Ra2ZrTaO6 [Fm-3m], neutral O vacancy, O-rich / r2SCAN meta-GGA / energy of formation: 7.14 eV
InGaSe₃ [P3m1] / r2SCAN+rVV10 / computed band gap Eg: 0.80 eV
Bi₂Mg₆O₉ [P1̄] / r2SCAN meta-GGA / modulus of rigidity: 68 GPa / E-modulus: 163 GPa
In₂GaAl₉Sb₁₂ [Pm] / r2SCAN+rVV10 / magnetic moment per atom: 0.00 μ_B/atom
Cd4Te3S [I-42m] / the study of doping limits (r2SCAN, against HSE06's band edges) / p-type pinning level E_pin − E_VBM: -0.17 eV / n-type doping limit below the conduction band minimum: -0.60 eV
LiNH2 [P-421m] / G0W0@r2SCAN / computed electronic energy gap Eg in the G0W0 approximation: 6.57 eV
BaLa₅ZnS₅ [P4/nmm] / r2SCAN meta-GGA / bulk modulus B0: 67 GPa
(101̄0)-oriented Co₃Ir surface [P6₃/mmc] / r2SCAN meta-GGA / work function Φ: 4.74 eV
(101̄4)-oriented ilmenite-type CaPbO₃ surface [R3̄] / r2SCAN meta-GGA / surface energy per unit area: 0.99 J/m²
Ge₅Se₄S [C2/m] / r2SCAN meta-GGA / modulus of rigidity: 49 GPa / E-modulus: 117 GPa
Lu₇TiPt₁₆Cu₈ [P4/mmm] / r2SCAN meta-GGA / modulus of rigidity: 68 GPa / E-modulus: 181 GPa
Ga₈Ti₈O₂₇S [P1] / HSE06 hybrid DFT / magnetic moment per atom: 0.00 μ_B/atom
BaCu2O4 [Pnma] / r2SCAN+rVV10 / surface energy weighted by Wulff facet area fractions: 0.64 J/m² / Wulff area fraction of the main facet family: 43 % / flatness of the equilibrium crystal habit: 1.12 / Wulff shape elongation: 2.24 / Wadell sphericity of the Wulff polyhedron: 0.76 / energy of formation of a 5 nm nanocrystal: -1.344 eV per atom
(0001)-oriented HfGe₂N₄ surface [P3̄m1], slab: large / the study of adsorption in HSE06+D4 (starting from r2SCAN's structures) (remark: at this coverage) / hydrogen adsorption energy E_ads at the HSE06-D4 level: 0.55 eV
K12SiTe3F10 [Cmmm] / HSE06 hybrid DFT / formation enthalpy: -2.40 eV per atom
(011̄1)-oriented In₂Te surface [P3̄m1] / r2SCAN+rVV10 / surface energy per unit area: 0.38 J/m²
RbBa₃Si₄ [Pmmn] / r2SCAN+rVV10 / surface energy for the energetically favored orientation and termination: 0.19 J/m²
Sc4TeS5 [C2] / r2SCAN meta-GGA / cell volume per atom: 22.6 Å³/atom
(0001)-oriented Co₃Si surface [P6₃/mmc] / r2SCAN meta-GGA / work function Φ: 4.95 eV
KSiAsTe [Pca2₁] / r2SCAN meta-GGA / magnetic moment per atom: 0.00 μ_B/atom
MgHf(BO₃)₂ [R3̄] / r2SCAN meta-GGA / formation enthalpy: -3.08 eV per atom
Y2HfSnW2O12 [P2], (001) surface / r2SCAN meta-GGA (remark: perhaps lowered by a distortion) / surface energy per unit area: 1.00 J/m²
BaSc₃InO₂ [P4/nmm] / r2SCAN meta-GGA / magnetic moment per atom: 0.00 μ_B/atom
HfVAlC [P6₃mc] / DFT (PBEsol) / computed band gap Eg: 0.00 eV
MgCdSn2As4 [I-4] / HSE06 hybrid DFT / computed direct gap Eg^dir: 0.84 eV
CsSe₄S₅ [P1̄] / r2SCAN+rVV10 / cell volume per atom: 30.4 Å³/atom
(031)-oriented Nd₂Ni₂Sn surface [Immm], no spin / r2SCAN meta-GGA / work function Φ: 3.23 eV
Co₃NiAs₈ [Cm] / r2SCAN meta-GGA / magnetic moment per atom: 0.00 μ_B/atom
CsW₄Ni₂₀Cu₄Te₄ [P4/mmm] / r2SCAN+rVV10 / modulus of rigidity: 31 GPa / E-modulus: 81 GPa
Y2C3 [I-43d], (211) surface / r2SCAN+rVV10 / surface energy per unit area: 1.44 J/m²
V₅S₄ [I4/m] / r2SCAN meta-GGA / density ρ: 4.77 g/cc / energy above the convex hull of competing phases: 96 meV per atom / cohesion energy: 4.99 eV per atom
Ni2CuZn4 [I4/mmm] / r2SCAN meta-GGA / formation enthalpy: -0.17 eV per atom